Simulation summary

ordered Ga0.5Al0.5Sb in Pmc21, no. 26, [100], [010] shear strain component = +3.6% by DFT-PBE => avg. NN distance rNN 2.679 Å, shortest bond length from Al to its first coordination sphere 2.679 Å, longest center-to-vertex distance in the Al coordination polyhedron 2.706 Å
Zn8S7Se in Pm by DFT-PBE => shortest bond length from S to its first coordination sphere 2.340 Å, longest center-to-vertex distance in the S coordination polyhedron 2.380 Å
Ba2 O6 Ru1 Sn1 in P4/mmm, no. 123 by DFT-PBE => E_f -1.97 eV atom⁻¹
ordered VTa0.5Nb0.5O4 in C2/m, no. 12 by MACE-MPA-0 (machine-learned potential) => K0 178 GPa